DFT results

[DD-PBE0 on HSE06 geometries] wurtzite zinc(II) oxide, Li-Mg pair (Li(Zn)–Mg(Zn)), charge 0, spin 1/2, about Cs symmetry, nucleus: O with 4 Zn at 1.95 to 1.99 Å, 3.05 Å from the atom with the most spin, mean of 2 alike: isotropic ¹⁷O hyperfine coupling a = -3.62 MHz, axial ¹⁷O hyperfine coupling b (A∥ = a + 2b) = -8.34 MHz, quadrupole coupling eQVzz/h of ¹⁷O = -1.00 MHz, net spin on the atom (in its Voronoi cell) = 0.046 electrons
[PBEsol on HSE06 geometries] m-zirconium oxide, Ca-Si pair (Ca(Zr)–Si(Zr)), charge -1, spin 1/2, about C1 symmetry, nucleus: O with 3 Zr at 2.03 to 2.14 Å, 2.73 Å from the atom with the most spin (remark: this charge is never the stable one): isotropic ¹⁷O hyperfine coupling a = -4.84 MHz, axial ¹⁷O hyperfine coupling b (A∥ = a + 2b) = -7.16 MHz, quadrupole coupling eQVzz/h of ¹⁷O = -0.44 MHz, net spin on the atom (in its Voronoi cell) = 0.046 electrons
[DD-PBE0 on HSE06 geometries] α-Al2O3 (space group R-3c), Zn on Al's site next to a vacancy of Al, charge -1, spin 3/2, about C1 symmetry, nucleus: O with 3 Al at 1.82 to 2.01 Å and 1 Zn at 2.13 Å, 5.6 Å from the atom with the most spin (remark: the ground state is unsure): isotropic ¹⁷O hyperfine coupling a = -8.81 MHz, axial ¹⁷O hyperfine coupling b (A∥ = a + 2b) = -5.31 MHz, quadrupole coupling eQVzz/h of ¹⁷O = 2.45 MHz, net spin on the atom (in its Voronoi cell) = 0.089 electrons
[PBEsol on HSE06 geometries] α-quartz SiO2 (space group P3221), Hf on Si's site next to S on O's site, charge +1, spin 1/2, about C1 symmetry, nucleus: O with 2 Si at 1.60 to 1.62 Å, 3.05 Å from the atom with the most spin, the lower in isotropic coupling's size of 2 such: isotropic ¹⁷O hyperfine coupling a = -0.89 MHz, axial ¹⁷O hyperfine coupling b (A∥ = a + 2b) = -5.44 MHz, quadrupole coupling eQVzz/h of ¹⁷O = -4.96 MHz, net spin on the atom (in its Voronoi cell) = 0.033 electrons
[r2SCAN on HSE06 geometries] magnesia (space group Fm-3m), Zr incorporated on the Mg sublattice, charge 0, spin 1, about D4h symmetry, nucleus: O with 6 Mg at 2.10 to 2.11 Å, 3.64 Å from the atom with the most spin, mean of 8 alike (remark: in a test radical the isotropic part was over 25% off the all-electron value): isotropic ¹⁷O hyperfine coupling a = -0.42 MHz, axial ¹⁷O hyperfine coupling b (A∥ = a + 2b) = -0.28 MHz
[PBEsol on HSE06 geometries] hafnon (hafnium orthosilicate), Ti-Y pair (Ti(Hf)–Y(Hf)), charge 0, spin 1/2, about C1 symmetry, nucleus: O with 1 Si at 1.67 Å, 1 Ti at 2.18 Å and 1 Y at 2.33 Å, with the most spin: isotropic ¹⁷O hyperfine coupling a = -41.6 MHz, axial ¹⁷O hyperfine coupling b (A∥ = a + 2b) = -63.0 MHz, quadrupole coupling eQVzz/h of ¹⁷O = -5.08 MHz, net spin on the atom (in its Voronoi cell) = 0.409 electrons
[r2SCAN on HSE06 geometries] HZO (space group Pc), Co incorporated on the Hf sublattice, polar orthorhombic phase, Hf and Zr in alternate (001) planes, charge -3, spin 1, about C1 symmetry, nucleus: O with 1 Hf at 1.98 Å, 1 Zr at 2.04 Å and 1 Co at 2.09 Å, 2.09 Å from the atom with the most spin (remark: in a test radical the isotropic part was over 25% off the all-electron value): isotropic ¹⁷O hyperfine coupling a = -13.7 MHz, axial ¹⁷O hyperfine coupling b (A∥ = a + 2b) = -2.12 MHz
[HSE06 hybrid DFT] cubic indium sesquioxide, Bi incorporated on the In sublattice, charge +1, spin 1/2, on the In site with 6 O at a mean 2.19 Å, about C2 symmetry, nucleus: O with 3 In at 2.16 to 2.25 Å and 1 Bi at 2.25 Å, 2.25 Å from the atom with the most spin, mean of 2 alike: isotropic ¹⁷O hyperfine coupling a = -40.6 MHz, axial ¹⁷O hyperfine coupling b (A∥ = a + 2b) = -19.3 MHz, quadrupole coupling eQVzz/h of ¹⁷O = 0.68 MHz, field-gradient asymmetry η = 0.72, net spin on the atom (in its Voronoi cell) = 0.113 electrons, net s spin on the atom (in its PAW sphere) = 0.005 electrons
[HSE06 hybrid DFT] A-lanthanum(III) oxide, N-Sr pair (N(O)–Sr(La)), charge +3, spin 1/2, on the O site with 4 La at a mean 2.39 Å, about C1 symmetry, nucleus: O with 3 La at 2.36 to 2.40 Å and 1 Sr at 2.42 Å, 3.18 Å from the atom with the most spin: isotropic ¹⁷O hyperfine coupling a = -1.25 MHz, axial ¹⁷O hyperfine coupling b (A∥ = a + 2b) = -1.05 MHz, quadrupole coupling eQVzz/h of ¹⁷O = 0.67 MHz, field-gradient asymmetry η = 0.59, net spin on the atom (in its Voronoi cell) = 0.005 electrons, net p spin on the atom (in its PAW sphere) = 0.004 electrons
[HSE06 hybrid DFT] β-gallia, Hg incorporated on the Ga sublattice, charge 0, spin 1/2, on the Ga site with 6 O at a mean 2.00 Å, about C1 symmetry, nucleus: O with 3 Ga at 1.88 to 2.13 Å and 1 Hg at 2.15 Å, 2.15 Å from the atom with the most spin: isotropic ¹⁷O hyperfine coupling a = -47.1 MHz, axial ¹⁷O hyperfine coupling b (A∥ = a + 2b) = -35.3 MHz, quadrupole coupling eQVzz/h of ¹⁷O = 3.23 MHz, field-gradient asymmetry η = 0.83, net spin on the atom (in its Voronoi cell) = 0.207 electrons, net s spin on the atom (in its PAW sphere) = 0.007 electrons
[r2SCAN on HSE06 geometries] polar orthorhombic hafnium dioxide (space group Pca21), Zr-O pair (Zr(Hf)–O(i)), charge -1, spin 1/2, about C1 symmetry, nucleus: O with 1 O at 2.00 Å, 2 Hf at 2.06 to 2.07 Å and 1 Zr at 2.32 Å, part of the defect, 2.0 Å from the atom with the most spin (remark: this charge is never the stable one; the electron may be partly the host's own; in a test radical the isotropic part was over 25% off the all-electron value): isotropic ¹⁷O hyperfine coupling a = -102 MHz, axial ¹⁷O hyperfine coupling b (A∥ = a + 2b) = -60.0 MHz
[r2SCAN on HSE06 geometries] cubic yttrium(III) oxide, N-vacancy pair (N(O)–V(Y)), charge -3, spin 1/2, on the Y site with 6 O at a mean 2.28 Å, about C1 symmetry, nucleus: O with 4 Y at 2.23 to 2.43 Å, 2.87 Å from the atom with the most spin (remark: in a test radical the isotropic part was over 25% off the all-electron value): isotropic ¹⁷O hyperfine coupling a = -5.23 MHz, axial ¹⁷O hyperfine coupling b (A∥ = a + 2b) = -3.34 MHz